crystal, space group, case, method, remark, result
"OH/H-terminated Si(100)-(2×1) (one of each per dimer, all OH on the same side of the dimer row)", -, "O atom (in CO2; bonded to C, and to Si of the surface) of reacted CO2 (inserted into a surface Si-Si bond), at a coverage of 0.85/nm²", PBEsol ΔSCF on r²SCAN+rVV10 geometries, not checked against measurements; other products may be lower, O 1s binding energy shift relative to O bonded to C in gas-phase CO2 -4.80 eV
yttrium aluminum garnet (Y3Al5O12), -, point defect Sn_Y, r²SCAN with HSE06 band edges, such peaks were too low in GaN; this method missed its lab check on levels, "free-to-bound emission peak (radiative hole capture, initial q = -1) 2.79 eV"
2H-MoSe2 (P63/mmc) with Cl on 6.25% of the Se sites (2.0×10²¹ cm⁻³), -, "bulk layered crystal, periodic array of neutral dopants, at the undoped r2SCAN+rVV10 lattice, no spin-orbit coupling", LAK on r²SCAN+rVV10 geometries, not checked against measurements; its carriers are neither clearly free nor bound, "calculated mean energy of the in-gap dopant band (majority spin, VBM = 0) 0.84 eV; calculated minimum energy E_min of the impurity-derived majority-spin gap states (vs. VBM) 0.49 eV; calculated in-gap IB maximum, E_max − E_v (majority spin) 1.26 eV; in-gap impurity band filling (majority spin) 84 %; fraction of the majority-spin in-gap impurity band localized on Cl 6 %; in-gap IB weight on the NN atoms of Cl (majority spin, ↑) 81 %"
orthorhombic Nb3B3C, Cmcm, "DFT-r2SCAN optimised structure, c_0 < a_0 < b_0", r²SCAN + spin-orbit coupling, -, ⟨v_F⟩ 5.71 ×10⁵ m/s
gas-phase reaction WCl5 + SiF(OH)(OSiH3)2 → W(OSiF(OSiH3)2)Cl4 + HCl, -, second reactant: a molecular model of a silanol beside a fluoride; surface modeled: silica, r²SCAN-D4//ωB97X-D3(BJ), not checked against measurements; strong spin-orbit coupling is left out, enthalpy of reaction at 298 K -36.0 kJ/mol
SiCl4* → SiCl3* + Cl* on the Si-terminated tetragonal WSi2(112) surface, -, -, rev-vdW-DF2, this method missed its lab check; the saddle is mainly another motion than the bond's breaking, E_a from the adsorbed reactant 0.43 eV; apparent activation energy relative to the gas-phase reactant 0.02 eV
RuCp2 adsorbed on Ru(0001) precovered with 5.0 O per nm², -, surface cell area 1.59 nm², rev-vdW-DF2, -, net atoms-in-molecules (AIM) charge of the adsorbate 0.24 e; Δφ on adsorption -1.22 eV; upper end of the adsorbate's harmonic vibrational spectrum 3159 cm^-1
tetragonal (P42/nmc) HfO2 with W on 6.25% of the cation sites and compensating vacancies on 3.12% of the cation sites, -, "stress-free, one quasi-random Hf29W2O64 cell", r²SCAN+rVV10, "not checked against measurements; the tetragonal cell is distorted, and is tetragonal only on average", "pseudocubic lattice parameter, shortest axis 5.053 angstrom; middle pseudocubic lattice parameter 5.064 angstrom; largest of the three pseudocubic cell lengths 5.214 angstrom"
Co at the Rh Σ3 (111)[1-10] symmetric tilt GB (fcc), -, solute coverage of one atom per 0.75 nm², DFT (r2SCAN), not checked against measurements; the host has moments that may be an artifact, "ΔE_seg,FS from substitutional bulk Rh, solute in as-cleaved position, negative if bound -0.11 eV"
gaseous GaMe2(AsH3), -, name: (arsine)dimethylgallium, binary-encounter-Bethe (BEB) theory on Hartree-Fock orbitals with an ωB97M-V threshold, not checked against measurements, peak total electron-impact ionisation cross-section 14.8 Å²; electron energy at which the ionization cross section peaks 65 eV
perovskite polymorph of CaZrO3, -, "epitaxial (111) film, 0% in-plane biaxial strain, P21/c symmetry, axes a_pc ≤ b_pc ≤ c_pc", DFT (LDA), the same calculation in PBEsol on the r2SCAN+rVV10 structure missed its lab check, optical dielectric constant along the a axis 4.62; high-frequency dielectric constant along b 4.72; optical-frequency dielectric constant for E ∥ c 4.72
0.5 ML O(3-fold hollow)/Mo(110)-(2×1), -, "C atom (bonded to H and 2 C; one of 3 alike) of intact adsorbed pyridine, at a coverage of 0.89/nm²", RPBE ΔSCF on r²SCAN+rVV10 geometries, not checked against measurements, "core-level C 1s binding-energy shift (relative to C bonded to H and 2 C in gaseous pyridine, 1.39 and 1.39 Å from its heavy neighbours, after adding the adsorbate-free surface's work function) -1.13 eV"